Compound & Space group & System & Method & Remark & Surface energy [J/m^2] \\
\hline
(100) PdZrSb$_2$ surface & No. 129 & 8.5 Å thick layer & r2SCAN+SOC & doubtful: it includes the strain energy of another functional's geometry & 0.98 \\
(001) ScGaO$_3$ surface & No. 15 & 10.6 Å thick layer & r²SCAN & - & 1.45 \\
(100) Zn$_2$Ge$_3$O$_8$ surface & No. 12 & 4.8 Å thick layer & LDA & doubtful: it includes the strain energy of another functional's geometry & 0.67 \\
(001) AgCuSb surface & No. 139 & 12.6 Å thick layer & PBEsol & - & 0.53 \\
(11-20) YScCTe surface & No. 186 & 3.7 Å thick layer & PBEsol & - & 0.80 \\
AgCu4 & P4/nmm & (101) surface, 10.7 Å film & WC & doubtful: it includes the strain energy of another functional's geometry & 1.62 \\
Cs2NaFeCl6 double perovskite & Fm-3m & (110) surface, 14.5 Å film & r²SCAN & - & 0.24 \\
(11-20) ordered In$_{0.6}$Ga$_{0.4}$As$_{0.8}$Sb$_{0.2}$ surface & No. 160 & 6.4 Å thick layer & r²SCAN & - & 0.53 \\